Computed values

| Crystal | Space group | System | Method | Mean width of the phonons, as a share of their frequency, at 600 K by the Boltzmann equation in r2SCAN+U [%] | Share of the lattice thermal conductivity that is tunnelling between modes at 600 K by the Boltzmann equation in r2SCAN+U [%] |
|---|---|---|---|---|---|
| BaCr2Si2O7 | Pnma | temperature: 600 | Boltzmann equation in r²SCAN+U | 4.41 | 41.30 |